γ′-NbCo3, tantalum incorporated on the niobium sublattice (Ta_Nb), 1 out of 8; PBEsol; density of states within about 0.4 eV of the Fermi level: 1.053 states/eV per atom
NbVN2 (P-6); LDA; density of states within about 0.4 eV of the Fermi level: 0.246 states/eV per atom
TiWAsP (010) (Imm2), 8.3 Å thick; PET-OMAD-S (machine-learned potential); surface energy: 2.31 J/m2
tungsten digermanide (I4/mmm), neutral vacancy on the tungsten sublattice (V_W), 48-site supercell, μ_W at the W-rich limit; r2SCAN; defect formation energy: 1.24 eV
2H-WSSe, two-dimensional structure, 3-layer-thick film; PBE (remark: doubtful); electron affinity: 3.33 eV
rutile CrO2 (P42/mnm), V substituting for Cr, 1 in 8; PBEsol (remark: doubtful: the average over energy may be far from the value at the Fermi level itself, and can even change the other way); spin polarisation near the Fermi level: 91.42 %
Ag2IBr (P4/mmm); GFN1-xTB (tight binding); highest zone-centre vibration of the computed cell: 130.4 cm⁻¹; energy of mixing from AgBr and AgI in the Fm-3m structure: -8.585 meV/atom
Cd2SSe (P3m1); HSE06@PBE; calculated band gap: 1.48 eV
bronze-phase titanium(IV) oxide (110), 3.6 Å thick; SevenNet-l3i5 (machine-learned potential); surface energy: 0.50 J/m2; vs observed: TiO2 (rutile, P42/mnm): mean surface energy 2.2 J/m² (surface enthalpy)
epsilon-FeSi-type nickel monosilicide (001), 4.5 Å thick; MACE-MPA-0 (machine-learned potential); surface energy: 1.18 J/m2
TiNiSi2 (Pmmm), iron incorporated on the nickel sublattice (Fe_Ni), 1 out of 8; r2SCAN; density of states within about 0.4 eV of the Fermi level: 0.517 states/eV per atom
Sn3S3TeSe2, two-dimensional structure; SevenNet-l3i5 (machine-learned potential) (remark: doubtful: the cell and its end members may not have kept one structure); energy of mixing from SnSSe and SnSTe as such sheets: 4.802 meV/atom